Computed values

free-standing rutile (P42/mnm) SnO2(110) slab with 6 cation layers, 2×1 cell, bare, doped with 1 Ti for Sn per 43 Å² cell, dopants in the outermost cation layer by LDA on r2SCAN+rVV10 geometries (remark: not checked against measurements) → solution energy (taking up rutile TiO2 and giving off rutile SnO2) -0.112 eV per Ti, doping-induced shift of the dopant-side vacuum level relative to the far-side vacuum level -0.50 eV